Q: What does r2SCAN-L give for a (10-10) film of Sc3NiAl3Si2 (about 11 Å thick (on the ordered crystal's own axes), with Y for the outermost Sc)?
A: The density of states within about 0.2 eV of the Fermi level is 0.295 states/eV per atom.

Q: What does SOGGA give for a (001)-oriented film of CaLiAs (thickness ≈ 8 Å, Ba substituted for the outermost Ca)?
A: The electron affinity is 1.36 eV.

Task: estimate the SevenNet-0 (machine-learned potential) result for NiPt2Si4 (space group R-3m, No. 166).
Answer: elastic constant C11 130.7 GPa, elastic constant C12 124.8 GPa, elastic constant C13 118.0 GPa, elastic constant C33 281.4 GPa and elastic constant C44 8.61 GPa

Task: estimate the DFT-PBEsol result for YSi2TaO8 (space group I-4m2, No. 119).
Answer: lattice constant a 6.665 Å, lattice constant c 5.944 Å, density 5.711 g/cm³, mean distance to the nearest neighbour 1.722 Å and mean distance from Si to its 4 nearest neighbours 1.638 Å

Q: What does DFT-r2SCAN give for the (100) surface of Ru2Ni3Al5 (space group Cmmm) (8.1 Å film)?
A: The mean distance to the nearest neighbour is 2.477 Å, the distance between the film's outermost nuclei is 6.236 Å and the shortest distance between two atoms is 2.384 Å.

Task: estimate the DFT-HSE06 result for a (101)-oriented film of Mn2WTa3 (t_film ≈ 12 Å, surface ∥ parent {310}_cubic, outermost Mn → Fe).
Answer: density of states within about 0.2 eV of the Fermi level 0.410 states/eV per atom, spin polarisation near the Fermi level 8.06 % and largest spin moment on one atom 2.761 μB

Task: estimate the DFT-HSE06 result for Ir_Mn in τ-manganese aluminum (space group P4/mmm, No. 123) (1/16 substitution).
Answer: density of states within about 0.4 eV of the Fermi level 0.355 states/eV per atom, spin polarisation near the Fermi level -41.65 %, net spin moment of the cell 54.59 μB and largest spin moment on one atom 4.026 μB

Task: estimate the DFT-HSE06 result for Y4ScSe4 (space group I4/m).
Answer: density of states within about 0.2 eV of the Fermi level 0.602 states/eV per atom

Q: What does HSE03 give for AlIn (space group Pmma)?
A: The density of states within about 0.4 eV of the Fermi level is 0.431 states/eV per atom.

Q: What does DFT-r2SCAN give for In_Ge in CdBeGeO4 (space group I-4, No. 82) (1/5 substitution)?
A: The net spin moment of the cell is 1 μB and the largest spin moment on one atom is 0.159 μB.

Task: estimate the r2SCAN+rVV10 result for Sn_Bi (3-fold site) in Bi2OS2 (space group Cmc2_1, No. 36) (1/12 substitution).
Answer: net spin moment of the cell 1 μB and largest spin moment on one atom 0.129 μB

Task: estimate the r2SCAN+D3(BJ) result for N_S (site 2 of 4) in SnTiZr2S8 (space group P2/m, No. 10) (1/16 substitution).
Answer: substitution energy 2.03 eV

Q: What does DFT-HSE06 give for Sb_Te (next to 2 Pb and 4 Sn) in Sn3PbTe4 (space group Cmmm, No. 65) (1/16 substitution)?
A: The computed gap between filled and empty levels is 0.000 eV.

Q: What does AM05 give for neutral P_Cu (site 2 of 2) in Cu2MgP2O8 (space group P1, No. 1) (calculated in a cell of 26 atoms) (remark: doubtful: the run may have ended in a false, metastable or unconverged electronic or spin state)?
A: The net spin moment of the cell is 0.004 μB and the largest spin moment on one atom is 0.002 μB.

Q: What does TPSSh give for vanadium at the Ge position (6-fold site) in orthorhombic CaGe2O5 (1/8 substitution)?
A: The computed gap between filled and empty levels is 2.417 eV, the net spin moment of the cell is 1 μB and the largest spin moment on one atom is 0.960 μB.

Task: estimate the N12 result for Ni3PdGeSi (space group P3m1, No. 156).
Answer: density of states within about 0.4 eV of the Fermi level 0.496 states/eV per atom

Task: estimate the HSE12s result for a (100)-oriented film of AuTi (around 14 Å in thickness).
Answer: net magnetic moment 0.72 μB/atom

Q: What does DFT-r2SCAN give for the (100) surface of KHI2 (space group I4/mcm) (11.8 Å film)?
A: The surface energy is 0.10 J/m2.

Q: What does DFT-PBEsol give for HfTa5W6 (space group C2/m)?
A: The density of states within about 0.4 eV of the Fermi level is 0.868 states/eV per atom.

Q: What does HLE16 give for neutral v_In (next to 4 S) in In5AgS4Se4 (space group P-42m, No. 111) (calculated in a cell of 28 atoms) (remark: doubtful: the moment doesn't fit the electron count, so bands are partly filled on this k-mesh)?
A: The net spin moment of the cell is 0.665 μB and the largest spin moment on one atom is 0.197 μB.

Task: estimate the DFT-r2SCAN result for neutral v_Cd (site 2 of 3) in Hg3Cd3S5Se (space group P1, No. 1) (calculated in a cell of 36 atoms).
Answer: mean outward shift of the defect site's first shell of neighbours -0.217 Å and largest shift of a host atom 0.303 Å

Q: What does DFT-HSE06 give for a (001)-oriented film of CdNaRbO2 (approximately 7 Å thick, indexed in the ordered unit cell, with Cs on the outermost Rb sites)?
A: The computed band gap is 2.62 eV.

Q: What does mBEEF give for KIO2F2 (potassium difluoroiodate) (space group Pca2_1, No. 29) (remark: doubtful: it includes the strain energy of another functional's geometry)?
A: The formation energy is -1.69 eV/atom.
Measurements on KIO2F2 (Pca21) find a formation enthalpy of -876.6 kJ/mol (single crystal, 298 K).

Q: What does r2SCAN+D3(BJ) give for PdNb2Se3S3 (space group Cm)?
A: The volume is 20.7 Å³/atom.

Q: What does DFT-PBEsol give for the (001) surface plane of LiNa4I5 (space group Immm, No. 71) (11.2 Å thick film)?
A: The electron affinity is 2.41 eV.

Q: What does DFT-PBEsol give for the (100) surface plane of AuCuCs2Cl2Br4 (space group I4/mmm, No. 139) (14.9 Å thick film)?
A: The ionization energy is 5.92 eV.

Q: What does HSE03 give for the (010) surface plane of monoclinic double perovskite NbScSr2O6 (5.7 Å thick film)?
A: The computed smallest direct gap is 4.339 eV.

Q: What does DFT-HSE06 give for CaMnF5 (space group C2/c) (remark: not the ground state; doubtful)?
A: The computed widest gap near the Fermi level is 3.101 eV.

Task: estimate the DFT-HSE06 result for the (100) surface of In3Ga2As2Sb3 (space group I-4m2) (4.4 Å film).
Answer: electron affinity 3.97 eV

Task: estimate the SCAN0 result for Na_Pd (site 1 of 3) in tetragonal palladium sulfide (Na doping level: 6.25%).
Answer: net spin moment of the cell 0.968 μB and largest spin moment on one atom 0.121 μB

Task: estimate the MACE-MPA-0 (machine-learned potential) result for a neutral H interstitial in Cs2Hg3Ge2S8 (space group P-1) (30-atom cell, from the pure elements) (remark: doubtful: it relaxed to a cell whose proportions differ from the given one's by over 8%).
Answer: formation energy 0.08 eV

Q: What does DFT-PBEsol give for delafossite AgScO2?
A: The volume is 13.5 Å³/atom.